crystal	symmetry	case	functional	remark	result
alpha-Ti	P63/mmc	Si migration by the vacancy mechanism, path: the lowest for long-range travel within one plane, on Ti's site, paired with a vacancy of Ti	DFT-r2SCAN	-	diffusion energy barrier 1.20 eV
nickel monoaluminide	Pm-3m	Mn diffusing by the vacancy mechanism, replacing aluminum, with an aluminum-site vacancy as its partner	RPBE on r2SCAN geometries	not checked against measurements; activation energies built on it missed their lab check	barrier to long-range 3D migration 1.89 eV; maximum saddle-point energy of the dopant-moving jumps, with the lowest dopant–vacancy pair as zero 1.89 eV
divanadium nitride	P-31m	Ru diffusing by the vacancy mechanism, replacing vanadium, with a vanadium-site vacancy as its partner	DFT-r2SCAN	not checked against measurements; a lower path may be missing; activation energies built on it missed their lab check	barrier to migration parallel to the (001) plane 2.61 eV; upper bound on the migration barrier for three-dimensional diffusion 3.36 eV; maximum saddle-point energy of the dopant-moving jumps, with the lowest dopant–vacancy pair as zero 2.53 eV
Rh adatom on the MnP-type RhSi(010) surface with mixed Rh/Si termination	-	unreconstructed surface	RPBE	the same calculation in r2SCAN missed its lab check on pure metals' adatoms; a lower path may exist	migration energy perpendicular to [100] 2.16 eV; activation energy for diffusion perpendicular to [100] (formation + migration), stoichiometric crystal at 300 °C 2.51 eV